DFT results

## Cd1 I4 Zn1 (Pm, #6)
HSE06 hybrid DFT results
calculated minimum direct energy gap: 1.67 eV

## HfSiO4 (I41/amd)
HSE06 hybrid DFT results
calculated minimum direct energy gap: 7.63 eV

## Br12 Li5 Tl3 (P-1, #2)
HSE06 hybrid DFT results
calculated minimum direct energy gap: 2.47 eV

## antifluorite K2ReBr6 (Fm-3m, #225)
HSE06+D3 results
calculated minimum direct energy gap: 2.70 eV
crystal density: 4.63 g/cc
lab value: density = 4.4 g/cm³ (J1_1 type, X-ray density)